DFT results

| formula | case | theory | remark | result |
|---|---|---|---|---|
| amorphous Ga-Zn oxide (Ga:Zn = 1:5) | Zn atom (bonded to 4 O and 1 H; to 4 O without the defect; 1.77 Å from the defect) at an O vacancy holding two H (charge 0; as two H on metals; the missing O was bonded to 4 Zn; nearest metals Zn at 2.0 Å, Zn at 2.1 Å, Zn at 2.4 Å, Zn at 2.8 Å and Zn at 2.9 Å) | LAK on r2SCAN geometries | such values missed their lab check; a learned potential made the glass; includes a lasting rearrangement of the glass | C_Q (e²qQ/h) of ⁶⁷Zn 12.2 MHz |
| Ga-Zn-O in the amorphous phase (Ga:Zn at. ratio 1:1) | Zn atom (bonded to 4 O; 3.96 Å from the defect) at an O vacancy holding one H (charge +1; as H on metal; the missing O was bonded to 2 Ga and 2 Zn; nearest metals Ga at 1.8 Å, Ga at 2.1 Å, Zn at 2.4 Å, Zn at 2.4 Å and Zn at 3.5 Å) | HSE06 on r2SCAN geometries | such values missed their lab check; a learned potential made the glass | C_Q (e²qQ/h) of ⁶⁷Zn 14.0 MHz |
| amorphous In-Zn oxide (In:Zn = 1:2) | Zn atom (bonded to 4 O; 3.73 Å from the defect) at interstitial H (charge +1; as a hydroxyl; nearest metals Zn at 2.3 Å, Zn at 2.5 Å, Zn at 2.5 Å, In at 2.6 Å and Zn at 2.7 Å) | r2SCAN | such values missed their lab check; a learned potential made the glass | C_Q (e²qQ/h) of ⁶⁷Zn 14.7 MHz; EFG asymmetry parameter η 0.64 |
| In-Zn-O in the amorphous phase (In:Zn at. ratio 1:5) | Zn atom (bonded to 4 O; 2.39 Å from the defect) at an O vacancy (charge +2; the missing O was bonded to 4 Zn; nearest metals Zn at 1.7 Å, Zn at 2.4 Å, Zn at 2.7 Å, Zn at 2.9 Å and In at 3.1 Å) | r2SCAN | such values missed their lab check; a learned potential made the glass; includes a lasting rearrangement of the glass | C_Q (e²qQ/h) of ⁶⁷Zn 18.8 MHz; EFG asymmetry parameter η 0.77 |